Simulation summary

crystal & system & method & shortest Te-O distance (center to ligand) [Å] & longest Te-O distance (center to ligand) [Å] & O-Te-O angle [degrees] \\
\hline
gaseous Te(OH)(OEt) & name: ethoxo(hydroxo)tellurium & ωB97X-D3(BJ) & 1.933 & 1.950 & 99 \\